DFT results

## hydrogen-terminated silicon (110) surface with a single hydrogen atom on every outermost silicon atom, ordered monolayer of the alkene C6H12 (Si-H* + R-CH=CH2 → Si-CH2CH2R*, R = butyl), 4.79 molecules/nm², 2 per cell
rev-vdW-DF2 results
number of gauche defects in the tails: 0 per cell
⟨N_bonds⟩ (molecule–surface): 1 per molecule
average adsorbate–substrate bond length d(C–Si): 1.92 Å

## bare (101)-oriented anatase TiO₂ substrate, ordered monolayer of the carboxylic acid C12H25NO2 (R-COOH → RCOO* + H*, R = 11-aminoundecyl, H* on a surface anion), 3.45 molecules/nm², 2 per cell
rev-vdW-DF2 results
number of gauche defects in the tails: 0 per cell
⟨N_bonds⟩ (molecule–surface): 1.5 per molecule
average adsorbate–substrate bond length d(O–Ti): 2.04 Å

## adsorbate-free NiAl(110), ordered monolayer of the phosphonic acid C10H6F17O3P (R-PO(OH)2 → RPO3H* + ½ H2, R = 1H,1H,2H,2H-perfluorodecyl), 3.46 molecules/nm², 2 per cell
rev-vdW-DF2 results
number of gauche defects in the tails: 0 per cell
⟨N_bonds⟩ (molecule–surface): 2 per molecule
average adsorbate–substrate bond length d(O–Al): 1.90 Å

## bare rutile SnO₂(110), ordered monolayer of the carboxylic acid C12H25NO2 (R-COOH → RCOO* + H*, R = 11-aminoundecyl, H* on a surface anion), 2.33 molecules/nm², 1 per cell
rev-vdW-DF2 results
remark: sensitive to the slab's thickness
number of gauche defects in the tails: 0 per cell
⟨N_bonds⟩ (molecule–surface): 2 per molecule
average adsorbate–substrate bond length d(O–Sn): 2.17 Å

## diamond(111), with one H on each top C atom, ordered monolayer of the alkene C20H40 (C-H* + R-CH=CH2 → C-CH2CH2R*, R = octadecyl), 4.56 molecules per nm², 1 per cell
rev-vdW-DF2 results
number of gauche defects in the tails: 0 per cell
⟨N_bonds⟩ (molecule–surface): 1 per molecule
bond length from the molecule's C to the surface's C: 1.59 Å

## bare Ta(110), ordered monolayer of the carboxylic acid C7H5F9O2 (R-COOH → RCOO* + ½ H2, R = 1H,1H,2H,2H-perfluorohexyl), 3.72 molecules per nm², 2 per cell
rev-vdW-DF2 results
remark: a carboxylate has bent over, and binds through its carbon too
number of gauche defects in the tails: 0 per cell
⟨N_bonds⟩ (molecule–surface): 7.5 per molecule
average adsorbate–substrate bond length d(O–Ta): 2.18 Å
average adsorbate–substrate bond length d(C–Ta): 2.53 Å

## bare Pt(111) substrate, ordered monolayer of the carboxylic acid C12H24O3 (R-COOH → RCOO* + ½ H2, R = 11-hydroxyundecyl), 4.28 molecules/nm², 2 per cell
rev-vdW-DF2 results
number of gauche defects in the tails: 0 per cell
⟨N_bonds⟩ (molecule–surface): 2 per molecule
average adsorbate–substrate bond length d(O–Pt): 2.12 Å

## adsorbate-free MgO(100), ordered monolayer of the thiol C18H38S (R-SH → RS* + H*, R = octadecyl, H* on a surface anion), 3.79 molecules/nm², 1 per cell
rev-vdW-DF2 results
remark: protons moved, so the layer isn't quite the equation's product
number of gauche defects in the tails: 0 per cell
⟨N_bonds⟩ (molecule–surface): 1 per molecule
bond length between the molecule's anchoring S atom and the substrate Mg: 2.82 Å

## bare monoclinic ZrO2(001), ordered monolayer of the thiol C8H18S (R-SH → RS* + H*, R = octyl, H* on a surface anion), 2.48 molecules per nm², 2 per cell
rev-vdW-DF2 results
remark: includes a rearrangement of the surface
number of gauche defects in the tails: 0 per cell
⟨N_bonds⟩ (molecule–surface): 2 per molecule
average adsorbate–substrate bond length d(S–Zr): 2.88 Å